First-principles data

| crystal | symmetry | case | theory | remark | result |
|---|---|---|---|---|---|
| rhombohedral perovskite LaAlO<sub>3</sub> | - | As in an interstitial position | hybrid DFT (HSE06) | a lower state may be missing; the guest may have taken a host atom's site; not converged with the cell's size; r2SCAN misplaces the host's 4f levels; the host's gap may be too narrow; this method missed its lab check | trap level E<sub>t</sub> − E<sub>v</sub> (3-/1-) 4.28 eV; trap depth E<sub>c</sub> − E<sub>t</sub> (3-/1-) 1.20 eV |
| parallel bilayer of CdI2-type ZnCl2 on GaS in AbbA CaB stacking | - | stacking sequence read from the bottom up, capital letters denote anions, lattice-matched by strain | DFT (LDA) | not checked against measurements | VBM energy with the top-side vacuum level set to zero -6.318 eV; E<sub>C</sub> − E<sub>vac</sub>,top -3.880 eV |
| MgAl2O4 spinel | Fd-3m | Sr on Mg's site | hybrid DFT (HSE06) | a charge may not be stable; the host's gap may be too narrow | trap level E<sub>t</sub> − E<sub>v</sub> (1+/2+) 0.27 eV; trap depth E<sub>c</sub> − E<sub>t</sub> (1+/2+) 6.91 eV; trap level E<sub>t</sub> − E<sub>v</sub> (0/1+) 0.43 eV; trap depth E<sub>c</sub> − E<sub>t</sub> (0/1+) 6.75 eV |
| amorphous SiO2 with 4.1 OH per nm² | - | C atom (in C12H28HfO4; bonded to 3 H and C; one of 8 alike) of reacted Hf(OiPr)4 (split into C9H21HfO3 (on O) and C3H7O (on Si)), coverage 0.34 per nm² | r2SCAN ΔSCF on r2SCAN+rVV10 geometries | not checked against measurements; one small patch, and a learned potential made the glass; the surface is metastable, as it has a lower form; other products may be lower | core-level C 1s binding-energy shift (relative to C bonded to 3 H and C in gaseous Hf(OiPr)4) -0.12 eV; initial-state part of the C 1s shift (relative to C bonded to 3 H and C in gaseous Hf(OiPr)4) 0.30 eV; final-state (screening) part of the C 1s shift (relative to C bonded to 3 H and C in gaseous Hf(OiPr)4) -0.42 eV |
| amorphous indium gallium zinc oxide with an atomic ratio of In:Ga:Zn = 2:1:3 | - | O atom (bonded to 1 In, 1 Ga and 2 Zn; 3.38 Å from the defect) at an O vacancy (charge +2; the missing O was bonded to 1 Ga and 3 Zn; nearest metals Zn at 2.2 Å, Ga at 2.2 Å, Zn at 2.2 Å, Zn at 2.6 Å and Ga at 3.2 Å) | HSE06 on r2SCAN geometries | such values missed their lab check; a learned potential made the glass; includes a lasting rearrangement of the glass; the sign means little, as η is near 1 | oxygen-17 quadrupolar coupling C_Q 3.01 MHz |
| otherwise clean GaP(110) | - | reaction H* + H* → H2(g) (recombinative desorption) at two bonded surface atoms (Ga-H and P-H), 1.25 nm² cell | transition-state theory on r2SCAN+rVV10 | this method missed its lab check on barriers; a higher saddle may lie on the way | log₁₀(k/s⁻¹) for barrier crossing at 400 °C 1.1; log₁₀(k/s⁻¹) for barrier crossing at 550 °C 3.3; log₁₀(k/s⁻¹) for barrier crossing at 700 °C 4.9 |
| GaN in the NaCl (B1) structure containing 16.7% beryllium and 16.7% silicon on the metal sites | - | no applied stress, one SQS realization with cell contents Ga<sub>32</sub>Be<sub>8</sub>Si<sub>8</sub>N<sub>48</sub> | HSE06 on r2SCAN+rVV10 geometries | not checked against measurements | valence band top measured from that of the wurtzite phase, using anion alignment -0.22 eV; conduction-band offset relative to the wurtzite phase, aligned at the anions -1.01 eV |
| amorphous In-Zn-O with In:Zn = 1:5 | - | Zn atom (bonded to 4 O at 1.95 to 1.98 Å), defect-free quenched configuration #6 | LAK on r2SCAN geometries | such values missed their lab check; a learned potential made the glass | C_Q (e²qQ/h) of ⁶⁷Zn 8.3 MHz |
| amorphous In-Ga-O with In:Ga = 1:5 | - | O atom (bonded to 1 In and 2 Ga; 3.74 Å from the defect) at interstitial H (charge +1; as a hydroxyl; nearest metals Ga at 2.4 Å, Ga at 2.6 Å, Ga at 2.9 Å, Ga at 2.9 Å and In at 3.1 Å) | LAK on r2SCAN geometries | such values missed their lab check; a learned potential made the glass; includes a lasting rearrangement of the glass | oxygen-17 quadrupolar coupling C_Q 4.47 MHz |
| V_O filled by one H in amorphous In-La-O, In:La = 5:1 | - | Fermi level at the CB minimum, reservoirs ½O<sub>2</sub> and ½H<sub>2</sub> | DD-PBE0 | a learned potential made the glass; not checked against measurements; some of its traps are shallow in r2SCAN, and may ionise in a larger cell | σ(E<sub>f</sub>) over sites, q = -1 0.68 eV |
| solid iron hexafluoroacetylacetonate, Fe(hfac)2 | - | ordered model of a disordered molecular solid, C2/c symmetry, primitive-cell Z = 4 | rev-vdW-DF2 | this method missed its lab check on differences between like compounds; this functional's sublimation energies depend on the pseudopotentials | vibrationless sublimation energy Δ<sub>sub</sub>E at 0 K 108.4 kJ/mol; estimated sublimation enthalpy ΔH<sub>sub</sub> at 298 K (static ΔE<sub>sub</sub> − 2RT) 103.5 kJ/mol; negative of the intermolecular contribution to the lattice energy (−U<sub>inter</sub>) 117.1 kJ/mol; conformational energy change from the in-crystal to the relaxed gas-phase geometry -8.7 kJ/mol |
| V_O defect in the interface region of GeO<sub>2</sub> on Ge(001) | - | 2.1 Å into the amorphous GeO2 from interface 1, total charge 0, reaction: Ge-Ge + HF → Ge-F + H-Ge | r2SCAN+rVV10 | one path at one site in one model; the reactants have a lower arrangement; not checked against measurements | energy barrier from the initial state to the transition state 2.00 eV; energy of the final state relative to the initial state 0.41 eV |
| gas-phase dissociative ionization e⁻ + NbF5(NHMe2) → NbF5 + HNMe2⁺ + 2 e⁻ | - | - | ωB97M-V//ωB97X-D3(BJ) | not checked against measurements | 0 K thermochemical threshold energy 9.58 eV |
| monoclinic HfO2 | P21/c | Mg on Hf's site next to Si on Hf's site, charge -1, spin 1/2, about C1 symmetry, nucleus: O with 1 Si at 1.83 Å and 2 Hf at 2.10 to 2.11 Å, 2.47 Å from the atom with the most spin | hybrid DFT (HSE06) | this charge is never the stable one | ¹⁷O principal hyperfine coupling constant (smallest in magnitude) 0.01 MHz; oxygen-17 hyperfine interaction tensor eigenvalue with the middle absolute value 0.07 MHz; ¹⁷O principal hyperfine coupling constant (largest in magnitude) -9.78 MHz; core-polarisation term of the isotropic ¹⁷O HFCC 2.45 MHz |
| SiOₓ (amorphous, x = 1.75, cell formula Si<sub>40</sub>O<sub>70</sub>) | - | one He atom, min.-energy site, 1 cell, d(center–nearest atom) = 3.16 Å in pristine glass, min. contact d(He···O) = 3.15 Å | r2SCAN on r2SCAN+rVV10 geometries | not checked against measurements; the glass is a bond-switching model | dissolution energy (referenced to the free gas, negative if favorable) 0.00 eV |
| one Nb atom on suspended single-layer 1T-HfS<sub>2</sub> with a closest-spaced pair of V_S, one per face | - | adsorbed state, relaxed | r2SCAN+rVV10 | this method missed its lab check | normal distance to the central plane of the 2D layer 1.82 Å |
| Ge | - | C at a substitutional site neighboring a single vacancy, ground-state structure at each charge state q | hybrid DFT (HSE06) | - | minimum eigenvalue of the elastic dipole tensor P(q = -2), electron chemical potential at the VBM (positive for a defect that expands the host) -22.5 eV; middle of the three eigenvalues of the elastic dipole P, charge state q = -2, Fermi level pinned at the VBM, P > 0 for expansion -14.0 eV; elastic dipole tensor, max. principal value (q = -2, E<sub>F</sub> at VBM, > 0 for expansion) -6.8 eV |
| balanced reaction 5 Ti(CH<sub>3</sub>)Cl<sub>3</sub> + 11 Si<sub>2</sub>H<sub>6</sub> → Ti<sub>5</sub>Si<sub>3</sub> + 15 SiH<sub>3</sub>Cl + 4 SiH<sub>4</sub> + 5 CH<sub>4</sub> (solid Ti<sub>5</sub>Si<sub>3</sub>, all other species gaseous) | - | - | RPBE//rev-vdW-DF2 | this method missed its lab check, putting depositions too far uphill | reaction energy (electronic) -3.48 eV; reaction Gibbs energy at 200 °C with all gaseous species at partial pressures of 1 bar -6.62 eV; reaction Gibbs energy at 300 °C with all gaseous species at partial pressures of 1 bar -7.32 eV; reaction Gibbs energy at 400 °C with all gaseous species at partial pressures of 1 bar -7.99 eV |
| aqueous conversion of [Y(C2H3O2)(OH)(H2O)5]⁺ (distorted dodecahedral, singlet, ligand bound by 2 carboxyl O) to [Y(C2H3O2)(OH)(H2O)4]⁺ (pentagonal bipyramidal, singlet, ligand bound by 2 carboxyl O) | - | balanced by liquid water; ligand, in any protonation state: acetate | PBE0-D3(BJ)/SMD//B3LYP-D4 with no outer waters | not checked against measurements | standard Gibbs free energy change at 25 °C -10.5 kJ/mol |
| α-Ga<sub>2</sub>O<sub>3</sub>:Sn (R-3c) with Sn_Ga on 3.12% of Ga sites, 1.3×10²¹ cm⁻³ | - | neutral dopants in a periodic supercell, undoped r2SCAN lattice parameters, without SOC | TASK on r2SCAN geometries | the same calculation in HSE06 missed its lab check | theoretical ΔE<sub>g</sub> (undoped host, same electron density, jellium background) -0.036 eV; optical mass of the pristine host at the same free-electron density with compensating jellium 0.445 mₑ; Drude plasma frequency of the pristine host with the same electron concentration and a uniform compensating background 2.00 eV |
| the gas-phase protolysis NbH3Cp2 + CH3OH → NbH3(CH3O)Cp + CpH | - | - | ωB97M-V//ωB97X-D3(BJ) | this method missed its lab check on transition metals' reaction enthalpies | enthalpy of reaction at 298 K 96.7 kJ/mol; reaction Gibbs free energy (T = 100 °C, p = 1 bar) 81.4 kJ/mol; reaction Gibbs free energy (T = 200 °C, p = 1 bar) 77.9 kJ/mol; reaction Gibbs free energy (T = 300 °C, p = 1 bar) 74.6 kJ/mol; reaction Gibbs free energy (T = 400 °C, p = 1 bar) 71.3 kJ/mol |
| reaction NiCp(NO)* → Ni(NO)* + (Cp)* on Ni-terminated δ-Ni2Si(100) (axes b < a < c) precovered with 5.7 CH3 per nm² | - | lateral cell area: 1.05 nm² | RPBE//rev-vdW-DF2 | the layer rearranges into a higher form than its reference, and a lower one may exist | TS energy vs. gas-phase reactant 1.93 eV |
| α-Al2O3 | R-3c | F on O's site next to a vacancy of O, net spin 0 μB at charge +3 and 1 μB at charge +2, in a metastable form at charge +2 | hybrid DFT (HSE06) | the pair isn't bound at some charges; such values missed their lab check | emission FWHM at 0 K for electron capture in charge state +3 0.75 eV; emission linewidth at 0 K for hole capture by the +2 charge state 0.77 eV |
| aqueous cleavage of the In-O bond of In(OH)2(H2O)-OZn(OH)(H2O)2 (a cluster model of an oxide of In, Ga, Zn or Sn, such as IGZO or ITO) by F⁻ | - | with 3 extra explicit water molecules and 1 M etchant, route where the new group first attaches to the metal | PBE0-D3(BJ)/SMD//B3LYP-D4 | this method missed its lab check; includes the metal's uptake of water; the metal may hold too few waters; forms with a further bridge, which can be much lower, were left out | relative Gibbs energy of TS1 (In-F formation, 25 °C, separated reactants taken as zero) 31.3 kJ/mol; Gibbs free energy of the first intermediate (bond intact, new non-water ligand on the metal) relative to the separated reactants at 25 °C -3.1 kJ/mol; Gibbs free energy of TS2 (2 H transfers) relative to the separated reactants at 25 °C 20.8 kJ/mol; G<sub>rel</sub> of intermediate 2 after coordination of a new non-water ligand to the metal and before bond cleavage (25 °C, reference: separated reactants) 19.8 kJ/mol; Gibbs free energy change from the isolated reactants to transition state 3 (indium–oxygen bond scission) at 25 °C 24.8 kJ/mol |